First-principles data

| Formula | Space group | System | Theory | Remark | Result |
|---|---|---|---|---|---|
| diamond-cubic Ge | Fd-3m | In on Ge's site next to N on Ge's site, in its lowest form at each charge | HSE06 | - | relaxation volume ΔV_rel of the 0 charge state -16.6 Å³; strain derivative of the formation energy in charge state 0 under tensile biaxial strain in the (001) plane 97 meV/%; rate of change of the formation energy with uniaxial-stress tensile strain along [110], q = 0, lowest value over orientations 43 meV/%; strain derivative of the defect formation energy for uniaxial stress along [110] (tensile strain positive), charge state 0, maximum over defect orientations 53 meV/% |
| α-Al2O3 | R-3c | Zr on Al's site next to interstitial H, in its lowest form at each charge | DD-r2SCAN | not checked against measurements | relaxation volume ΔV_rel of the 0 charge state 13.2 Å³; strain derivative of the formation energy in charge state 0 under tensile biaxial strain in the (001) plane -466 meV/%; strain coefficient of the formation energy for uniaxial stress along [100], tension positive, charge state q = 0 -164 meV/% |
| GaSb-I | - | nearest-neighbor V_Sb–Si_Sb pair, lowest-energy configuration for each charge state | HSE06 | not checked against measurements | relaxation volume for q = +2, E_F at the VBM 15.0 Å³; Ω_rel for q = +2 with E_F at the conduction-band minimum 64.1 Å³; (dE_f/dε_∥)_min over orientations, (001) biaxial strain, tension positive, q = +2, E_F = E_VBM -62 meV/%; upper bound over defect orientations of the formation energy change per unit tensile biaxial strain in the (001) plane, charge +2, Fermi level at VBM -56 meV/%; strain sensitivity of the defect formation energy under [110] uniaxial tensile stress, signed minimum over orientations (q = +2, Fermi level at VBM) -34 meV/%; strain coefficient of the formation energy (tension positive) for uniaxial loading along [110] with free lateral relaxation, most positive over orientations, charge +2, Fermi level at E_V -27 meV/% |
| monoclinic ZrO₂ | No. 14 | Pdᵢ, in the energetically most favorable arrangement on its migration route | HSE06 | not checked against measurements | relaxation volume for q = +2, E_F at the VBM 10.7 Å³; Ω_rel for q = +2 with E_F at the conduction-band minimum 9.6 Å³ |
| rutile GeO₂ | No. 136 | Tc_Ge, lowest-energy configuration for each charge state | DD-r2SCAN | not checked against measurements | relaxation volume for q = +1, E_F at the VBM 4.7 Å³; Ω_rel for q = +1 with E_F at the conduction-band minimum 13.0 Å³ |
| 4H-SiC | P63mc | As on Si's site next to P on Si's site, in its lowest form at each charge | r²SCAN | not checked against measurements | relaxation volume ΔV_rel of the 0 charge state 5.8 Å³; strain derivative of the formation energy in charge state 0 under tensile biaxial strain in the (001) plane -169 meV/%; rate of change of the formation energy with uniaxial-stress tensile strain along [100], q = 0, lowest value over orientations -103 meV/%; strain derivative of the defect formation energy for uniaxial stress along [100] (tensile strain positive), charge state 0, maximum over defect orientations 2 meV/% |
| zinc-blende GaP | F-43m | S on P's site next to a vacancy of Ga, in its lowest form at each charge | r²SCAN | the spin is unsure; not checked against measurements | relaxation volume ΔV_rel of the 0 charge state -8.1 Å³; strain derivative of the formation energy in charge state 0 under tensile biaxial strain in the (001) plane 51 meV/%; rate of change of the formation energy with uniaxial-stress tensile strain along [110], q = 0, lowest value over orientations -2 meV/%; strain derivative of the defect formation energy for uniaxial stress along [110] (tensile strain positive), charge state 0, maximum over defect orientations 52 meV/% |
| wurtzite ZnO | P63mc | Ag on Zn's site next to a vacancy of O, in its lowest form at each charge | DD-r2SCAN | not checked against measurements | relaxation volume for q = +1, E_F at the VBM 11.6 Å³; Ω_rel for q = +1 with E_F at the conduction-band minimum 14.1 Å³; linear strain dependence of the formation energy under in-plane biaxial tension on (001), defect charge +1, Fermi level pinned at the valence band edge -124 meV/%; strain sensitivity of the defect formation energy under [100] uniaxial tensile stress, signed minimum over orientations (q = +1, Fermi level at VBM) -46 meV/%; strain coefficient of the formation energy (tension positive) for uniaxial loading along [100] with free lateral relaxation, most positive over orientations, charge +1, Fermi level at E_V -28 meV/% |